Compound	Case	Theory	Remark	E_ads before reaction (negative = bound) [eV]
low-cristobalite SiO2(101) carrying 4.9 single (Q³) SiOH groups per 100 Å²	reaction O-GaEt2* + N2H4 → O-GaEt(NHNH2)* + C2H6 (co-reactant's ligand exchange; following O-H* + GaEt3 → O-GaEt2* + C2H6; the grafted Ga is bonded to one O and one OH of the surface), 1.63 nm² cell	HSE06-D3(BJ)//r2SCAN+rVV10 with a ωB97M-V cluster correction	not checked against measurements; includes a rearrangement of the surface	-1.11